DFT results

Calculations on orthorhombic Ca₂Mg₂SiGe (space group Pmc2₁, No. 26) with HSE06 yield an onset of the high-absorption region (α ≥ 10/μm) of 1.681 eV, a reflectance (589 nm) of 51.33 %, a 589 nm refractive index of 5.254, an imaginary part of the refractive index at 589 nm of 2.017, a 193 nm refractive index of 0.933 and an imaginary part of the refractive index at 193 nm of 1.993.

Calculations on cubic Zr₄Ir₇Ge₆ (space group Im3̄m, No. 229) with r2SCAN yield a D(E) averaged from about 0.4 eV below to about 0.4 eV above EF of 0.279 states/eV per atom.

With MACE-MPA-0 (machine-learned potential), we obtain for tetragonal WCo₂Cu (space group I4/mmm, No. 139) a single-crystal elastic constant C44 of 155.5 GPa, a ν_VRH of 0.316, a longitudinal acoustic velocity (polycrystalline average) of 5.516 km s⁻¹, a transverse acoustic velocity vT in polycrystalline form of 2.862 km s⁻¹ and a θD from elastic constants of 416.4 K.

With MACE-MPA-0 (machine-learned potential), we obtain for tetragonal CoRu₂Ni₃GeSi₅ (space group P4mm, No. 99) (remark: without LO-TO splitting) a highest-frequency Γ mode without LO–TO splitting of 363 cm⁻¹.

Calculations on Sc3AlN4 (space group C2/m) with PET-OMAD-S (machine-learned potential) yield a volume per atom of 10.5 Å^3/atom.

Calculations on monoclinic Cd₂SnSe₃S (space group Cm, No. 8) (Cm configuration, 67% heteroatomic pairs) with HSE06 yield a calculated VBM–CBM gap of 2.16 eV.

Calculations on tetragonal Co₂TaSi₂ (space group I4/mmm, No. 139) with TPSS yield a D(E) averaged from about 0.2 eV below to about 0.2 eV above EF of 0.451 states/eV per atom.

Calculations on trigonal In₂Al₄PSb₅ (space group P3m1, No. 156) (fixed In₂Ga₄PSb₅ cell) with vdW-DF-cx yield a calculated VBM–CBM gap of 0.00 eV.

With vdW-DF-cx, we obtain for Y2Ni4AlSi3 (space group P-4m2) a D(E) averaged from about 0.2 eV below to about 0.2 eV above EF of 0.554 states/eV per atom.

With r2SCAN, we obtain for orthorhombic Zr₄CN (space group Cmmm, No. 65) a crystallographic density Dx of 6.495 g/cm3, a mean nearest-neighbour (NN) spacing of 2.289 angstrom, an a-axis lattice constant of 7.704 angstrom, a b of 7.729 angstrom, a unit-cell parameter c of 3.357 angstrom and a Zr-site bond length averaged over the 3 nearest neighbours of 2.295 angstrom.

With DD-RSH-CAM, we obtain for orthorhombic Cs₄Pb₂Cl₄IBr₃ (space group Amm2, No. 38) a reflectance (589 nm) of 7.968 %, a 589 nm refractive index of 1.787, an imaginary part of the refractive index at 589 nm of 0.000 and a 193 nm refractive index of 2.366.

Calculations on rhombohedral IrNi₂AgO₆ (space group R3, No. 146) with LDA+U yield a D(E) averaged from about 0.2 eV below to about 0.2 eV above EF of 0.542 states/eV per atom, a DOS spin polarization near EF of 4.91 % and a highest spin magnetic moment among all atomic sites of 1.674 μB.

Calculations on tetragonal Fe₉Co₂Pd (space group P4/mmm, No. 123) with r2SCAN yield a crystallographic density Dx of 8.407 g/cm3, a mean nearest-neighbour (NN) spacing of 2.477 angstrom, an a-axis lattice constant of 4.080 angstrom, a unit-cell parameter c of 8.624 angstrom and a Pd-site bond length averaged over the 8 nearest neighbours of 2.549 angstrom.

With HSE06+D3, we obtain for triclinic C₁₀H₆F₂N₄ (space group P1̄, No. 2) a calculated min. direct gap of 2.546 eV.

With r2SCAN, we obtain for Ta7Co6 (space group R-3m) a volume per atom of 14.1 Å^3/atom.

Calculations on monoclinic CaOF (space group C2/m, No. 12) with HSE06 yield an a-axis lattice constant of 6.430 angstrom, a b of 3.926 angstrom, a unit-cell parameter c of 6.331 angstrom, a crystallographic density Dx of 3.150 g/cm3, a mean nearest-neighbour (NN) spacing of 2.051 angstrom and a lattice parameter β (conventional cell) of 97.94 degrees.